hexagonal La2O3 (P-3m1), Pt migration by the interstitial mechanism, path: the lowest for long-range travel within one plane, charge +2; DFT-PBEsol (remark: a rival form or path lies close; not checked against measurements); activation volume for migration (positive when the barrier increases with pressure): 3.4 Å^3; biaxial strain sensitivity of the activation energy for migration, (001) plane, tension positive: 15 meV/%; minimum strain derivative of the migration barrier over orientations, uniaxial stress along [100] (tensile strain positive): -36 meV/%; (∂Em/∂ε)_max over orientations, uniaxial stress along [100], tension positive: 46 meV/%
θ-Al2O3 (No. 12), migration of the Ca_{Al}–V_{Al} pair, path: the lowest for long-range travel along one line, charge -4; DFT-r2SCAN (remark: depends on the cell's size; a rival form or path lies close; not checked against measurements); activation volume for migration (positive when the barrier increases with pressure): 10.6 Å^3; biaxial strain sensitivity of the activation energy for migration, (001) plane, tension positive: -439 meV/%; strain derivative of the migration barrier for uniaxial stress along [100] (tensile strain positive): -43 meV/%